Compound; Case; Theory; Remark; Log10 of the rate constant of the forward reaction in s⁻¹ (250 °C)
clean Ru(0001); "reaction C2H5O* → C2H5* + O* at a full inhibitor layer of ethanol (bound by EtOH → C2H5O* + ½ H2; 5.7 per nm²), surface cell area 1.57 nm²"; transition-state theory on rev-vdW-DF2//r²SCAN+rVV10; "r2SCAN+rVV10 missed its lab check on layers' densities and losses; the reference surface relaxed to a lower form; with estimated vibrations"; 0.3